- Li$_{4}$PbO$_{4}$ in No. 215: r2SCANh computed smallest valence-to-conduction band separation at the same k-point 2.89 eV, density 5.22 g cm⁻³, formation energy ΔE$_{cp}$ relative to the most competing phases 41 meV per atom [lab value: Li4PbO4 (orthorhombic, Cmcm): density 4.98 g/cm³]
- NaBH$_{4}$ in No. 216: HSE06 computed smallest valence-to-conduction band separation at the same k-point 7.97 eV
- Ba$_{2}$CuO$_{2}$Br in No. 166: HSE06 computed smallest valence-to-conduction band separation at the same k-point 3.83 eV
- CsCd$_{2}$AlTe$_{4}$ in No. 20: HSE06 computed smallest valence-to-conduction band separation at the same k-point 1.88 eV